formula	space group	theory	result
CaFe<sub>7</sub>MnO<sub>24</sub>Sr<sub>7</sub>	R3m	r2SCAN+U	electrons per atom (filled shells, Mn 3d) 4.8; band centre from the Fermi level (filled shells, Mn 3d) -3.96 eV; electrons per atom (filled shells, Fe 3d) 5.6; band centre from the Fermi level (filled shells, Fe 3d) -6.01 eV; electrons per atom (filled shells, O 2p) 5.1; band centre from the Fermi level (filled shells, O 2p) -2.57 eV
K2ClF6	C2/m	r²SCAN	electrons per atom (filled shells, K 3p) 6.0; band centre from the valence band top (filled shells, K 3p) -10.20 eV; electrons per atom (filled shells, Cl 3p) 3.1; band centre from the valence band top (filled shells, Cl 3p) -6.25 eV; electrons per atom (filled shells, F 2p) 5.5; band centre from the valence band top (filled shells, F 2p) -2.44 eV
CaPdSc	P4/nmm	r²SCAN	electrons per atom (filled shells, Sc 3d) 1.8; band centre from the Fermi level (filled shells, Sc 3d) -1.94 eV; electrons per atom (filled shells, Pd 4d) 9.4; band centre from the Fermi level (filled shells, Pd 4d) -3.58 eV
C<sub>16</sub>H<sub>20</sub>N<sub>8</sub>O<sub>8</sub>Zn	P-1	r2SCAN+rVV10	electrons per atom (filled shells, N 2p) 3.7; band centre from the valence band top (filled shells, N 2p) -5.69 eV; electrons per atom (filled shells, H 1s) 0.5; band centre from the valence band top (filled shells, H 1s) -7.67 eV